r2SCAN ΔSCF on HSE06 geometries run on amorphous HfO2 film on amorphous SiO2, O atom (bonded to 3 Hf at 2.06 to 2.22 Å; 2.2 Å from the defect's centre; 2.2 Å into the amorphous HfO2 from the interface) at an O vacancy with added H (charge +1; 1.2 Å into the amorphous HfO2 from the interface) in a stack (remark: atoms' shifts narrowly missed their lab check; one small model of the interface) finished: O 1s core-level shift with respect to the mean binding energy in the interior of a-HfO2 without the defect = 0.48 eV
r2SCAN ΔSCF run on amorphous indium gallium oxide with an atomic In:Ga ratio of 1:1, O atom (of a hydroxyl; neighbours Ga at 1.81 Å (which has 4 O), Ga at 1.90 Å (4 O); H at 1.016 Å; 1.02 Å from the defect) at interstitial H (charge -1; as a hydroxyl; nearest metals Ga at 2.4 Å, Ga at 2.6 Å, Ga at 2.6 Å, In at 2.7 Å and In at 3.4 Å) (remark: a learned potential made the glass; metals trap two of the electrons, and in HSE06 such forms are almost never as stable as charge +1; without the cell's charged background, about 0.2 eV higher per unit of positive charge) finished: EB(O 1s) − ⟨EB(O 1s, defect-free film)⟩ = 1.81 eV
r2SCAN ΔSCF run on amorphous indium gallium oxide with an atomic In:Ga ratio of 3:1, O atom (of a hydroxyl; neighbours In at 2.20 Å (which has 5 O), In at 2.24 Å (6 O), In at 2.27 Å (6 O); H at 1.017 Å; 1.02 Å from the defect) at an O vacancy holding two H (charge +2; as one H on metal and a hydroxyl; the missing O was bonded to 4 In; nearest metals In at 2.2 Å, In at 2.2 Å, In at 2.2 Å, In at 2.7 Å and In at 3.8 Å) (remark: a learned potential made the glass; without the cell's charged background, about 0.2 eV higher per unit of positive charge) finished: EB(O 1s) − ⟨EB(O 1s, defect-free film)⟩ = 1.14 eV
r2SCAN ΔSCF on HSE06 geometries run on Al2O3 film on the Si(001) substrate, O atom (bonded to 2 Al at 1.72 to 1.76 Å with an angle of 139°; 3.2 Å from the defect's centre; 1.9 Å into the amorphous Al2O3 from the interface) at a Si dangling bond (backed by three Si) with P in place of the Si (charge 0; 0.7 Å into the Si from the interface) in a stack (remark: atoms' shifts narrowly missed their lab check; one small model of the interface) finished: O 1s binding energy shift with respect to the same atom without the defect = -0.21 eV